Calculated properties

Q: What does r2SCAN+rVV10 give for C11H8Cl2CuN2O [No. 2]?
A: The zz component of the Cu electric-field-gradient tensor in its principal axis system is -11.2 ×10²¹ V/m², the EFG asymmetry (Cu) is 0.21, the magnitude of the Cu quadrupole coupling constant is 59.7 MHz, the highest nuclear quadrupole resonance frequency of copper is 30.1 MHz, the zz component of the O electric-field-gradient tensor in its principal axis system is -17.8 ×10²¹ V/m² and the EFG asymmetry (O) is 0.25.